Simulation summary

Li2SiTe3 [Cc, #9] | PBEsol | calculated smallest direct gap 1.661 eV